Calculated properties

At the B2GP-PLYP-D3(BJ)//ωB97X-D3(BJ) level, the gas-phase dissociative ionization e⁻ + InMeF2 → InF2 + CH3⁺ + 2 e⁻ (remark: not checked against measurements) shows a 0 K thermochemical threshold energy of 12.45 eV.